Computed values

- CuGeSSe (Pmn21): r2SCAN+rVV10 density of states within about 0.2 eV of the Fermi energy 0.423 states/eV per atom
- Cu3PSb (Pmm2), on the lattice of Cu3PAs: GGA-PBE density of states within about 0.2 eV of the Fermi energy 0.474 states/eV per atom